{"formula": "Ba3MgTa2O9", "sg": "P-3m1, No. 164", "case": "vacancy on the barium sublattice (V_Ba), crystallographic site 2d, x/a = 1/3, y/b = 2/3, z/c = 0.34", "xc": "r2SCAN with HSE06 band edges", "remark": "further charges may be stable", "number of singly occupied orbitals in the +2 charge state": 0.00, "number of singly occupied orbitals in the -1 charge state": 1, "number of singly occupied orbitals in the -2 charge state": 0.00}
{"formula": "ZrP2S8 (101) surface", "sg": "P-4n2, No. 118", "case": "terminated by half a plane of S over S, from the bulk band edges", "xc": "HSE06", "EA [eV]": 4.23}
{"formula": "LiSrSb", "sg": "Pnma", "case": "(101) surface, ending in Sb over 2 Sr, from the bulk band edges", "xc": "r2SCAN+rVV10", "EA [eV]": 2.15}
{"formula": "In3GaO6", "sg": "R-3, No. 148", "case": "cerium substituting for indium (Ce_In)", "xc": "r2SCAN with HSE06 band edges", "remark": "further charges may be stable", "(+1/0) defect level above the top of the valence band [eV]": 2.08, "donor ionization energy (+1/0) [eV]": 0.91}
{"formula": "MgPdPt2O6", "sg": "Cmmm", "case": "N on O's site, site 8p at 0.21 0.37 0", "xc": "r2SCAN with HSE06 band edges", "(+1/0) defect level above the top of the valence band [eV]": 0.16, "donor ionization energy (+1/0) [eV]": 2.01, "acceptor ionization energy (0/-1) [eV]": 1.18, "(0/-1) defect level below the bottom of the conduction band [eV]": 0.98}
{"formula": "YPt4In4", "sg": "P63/mmc, No. 194", "case": "In–Y exchange defect, charge: 0", "xc": "r²SCAN", "close anti-site pair energy [eV]": 1.33}
{"formula": "LaBiCu2O2Se2", "sg": "P4mm, No. 99", "case": "fluorine substituting for oxygen (F_O)", "xc": "DD-RSH-CAM", "(+1/0) defect level above the top of the valence band [eV]": 1.30, "donor ionization energy (+1/0) [eV]": 0.00}
{"formula": "UPdGa (10-10) surface", "sg": "P-62m, No. 189", "case": "terminated by half a plane of UPdGa over Ga", "xc": "r²SCAN", "E_vac − E_F [eV]": 3.23}
{"formula": "6H-RbMgF3", "case": "interstitial hydrogen (H_i)", "xc": "r2SCAN with HSE06 band edges", "spectral width of the emission at room temperature (h⁺ capture, initial q = -1) [eV]": 0.96}
{"formula": "C11H10O3", "sg": "P21, No. 4", "case": "nitrogen substituting for oxygen (N_O), Wyckoff site 2a, x = 0.21, y = 1.0, z = 0.91", "xc": "r2SCAN+rVV10 with HSE06 band edges", "acceptor ionization energy (0/-1) [eV]": 1.65, "(0/-1) defect level below the bottom of the conduction band [eV]": 1.00}
{"formula": "LaYZn2As2O2", "sg": "P4mm", "xc": "r2SCAN with HSE06 band edges", "p-type Fermi-level pinning energy relative to the valence band maximum [eV]": -0.44, "n-type doping limit below the CBM [eV]": 0.54}
{"formula": "MgCrO4", "sg": "Cmcm, No. 63", "case": "lithium substituting for magnesium (Li_Mg), reservoirs: phases into which the host would decompose", "xc": "r2SCAN with HSE06 band edges", "remark": "further charges may be stable", "formation energy (E_F = E_g/2) [eV]": 1.49}